Calculated properties

Compound	Space group	Case	Method	Conduction band minimum below the vacuum level [eV]
BAs	-	ultrathin sheet	PBEsol	4.2
K3P	P63/mmc	(0001) surface, 14.6 Å film	LDA	2.0
ZnGeN2	P21/c	(010) surface, 12.7 Å film	PBEsol	4.4
CaTe	-	slab cut parallel to the (110) plane, ~9 Å thick, outermost Ca replaced by Cd	PBEsol	5.3